Computed values

* Ru(0001) with a quarter monolayer of atomic oxygen adsorbed at hcp hollows in a (2×2) arrangement, surface Ru atom (bonded to H and 9 Ru, and to C of the adsorbate; 1.2 Å below the adsorbate-free surface's top heavy atom) beside intact adsorbed CH2, 0.99 nm⁻² coverage: PBEsol ΔSCF on r2SCAN+rVV10 geometries BE(Ru 3d5/2) relative to the Fermi edge with single-line experimental calibration 279.74 eV, binding energy offset of the ruthenium 3d5/2 photoemission peak from the substrate's own peak -0.26 eV